First-principles data

compound	system	theory	remark	ground-state Bader charge of O [e]	final-state Bader charge of O, including the core-hole charge [e]
hydroxylated (-111) face of monoclinic-phase HfO2 bearing 2.3 terminal and 2.3 bridging OH groups per square nanometer	surface O atom (bonded to Hf, and to Si of the adsorbate; accepting an H bond from O; 0.1 Å above the adsorbate-free surface's top heavy atom) beside reacted SiMe2Cl2 (split into C2H6ClSi (on Hf and O) and Cl (on Hf)), adsorbate coverage of 0.76 per nm²	r²SCAN on r²SCAN+rVV10 geometries	other products may be lower	-1.50	-0.87
α-cristobalite SiO2(101) slab with single (Q3) silanols at a coverage of 4.9 nm⁻²	surface O atom (bonded to H and Si, and to Al of the adsorbate; 0.1 Å above the adsorbate-free surface's top heavy atom) beside intact adsorbed Al(NEt2)3, adsorbate coverage of 0.61 per nm²	r²SCAN on r²SCAN+rVV10 geometries	at best metastable, as a reacted form is lower	-1.53	-0.98